{"compound": "fourth intermediate in the aqueous cleavage of the Si-N bond of Si(NHSiH3)2(NH2)-NHSiH3 (a cluster model of silicon nitride) by HF", "system": "3 further explicit waters, etchant at 1 mol/L, associative path; at this point: adduct", "method": "ωB97M-V/SMD//B3LYP-D4", "Si-N Wiberg bond order (bond to the leaving group)": 0.40, "intrinsic atomic orbital charge on the central Si [e]": 1.75, "intrinsic atomic orbital charge on the leaving N [e]": -0.95, "Si-F Wiberg bond order (new bond)": 0.45}